Calculated properties

r2SCAN meta-GGA predicts that Ca2AgAu7 in P-4m2 has a CIELAB lightness L* of 77, a color coordinate a* of -1, a CIELAB b* of 13 and a CIE 1976 a,b chroma of 13. r2SCAN meta-GGA gives Ta4AuC2S in P-6m2 a CIELAB lightness L* of 79, a color coordinate a* of 1, a CIELAB b* of 7 and a CIE 1976 a,b chroma of 7. r2SCAN meta-GGA gives AsYZr in P4/nmm a CIELAB lightness L* of 69, a color coordinate a* of 1, a CIELAB b* of -1 and a CIE 1976 a,b chroma of 1. r2SCAN meta-GGA gives B2PRu5Ta2 in P4/mbm a CIELAB lightness L* of 77, a color coordinate a* of 0.00, a CIELAB b* of 0.00 and a CIE 1976 a,b chroma of 0.00. r2SCAN meta-GGA gives RhSi2Sr in R-3m a CIELAB lightness L* of 68, a color coordinate a* of 1, a CIELAB b* of 3 and a CIE 1976 a,b chroma of 4. r2SCAN meta-GGA gives AsCrFe in F-43m a CIELAB lightness L* of 72, a color coordinate a* of 8, a CIELAB b* of -5 and a CIE 1976 a,b chroma of 10. r2SCAN meta-GGA predicts that SrAg4Ge2 in Cmmm has a CIELAB lightness L* of 78, a color coordinate a* of -1, a CIELAB b* of 2 and a CIE 1976 a,b chroma of 2. r2SCAN meta-GGA gives CuMg2Pt in P4/mmm a CIELAB lightness L* of 88, a color coordinate a* of 0.00, a CIELAB b* of 2 and a CIE 1976 a,b chroma of 2. r2SCAN meta-GGA gives NbNi2Zn2 in Cmmm a CIELAB lightness L* of 82, a color coordinate a* of 5, a CIELAB b* of 7 and a CIE 1976 a,b chroma of 9. r2SCAN meta-GGA gives Sc3HfZn2 in P4/mmm a CIELAB lightness L* of 74, a color coordinate a* of 0.00, a CIELAB b* of 2 and a CIE 1976 a,b chroma of 2. r2SCAN meta-GGA predicts that Co3GaN in Pm-3m has a CIELAB lightness L* of 74, a color coordinate a* of 2, a CIELAB b* of 6 and a CIE 1976 a,b chroma of 6. r2SCAN meta-GGA predicts that LaS3Y2 in P-3m1 has a CIELAB lightness L* of 82, a color coordinate a* of 1, a CIELAB b* of 33 and a CIE 1976 a,b chroma of 33.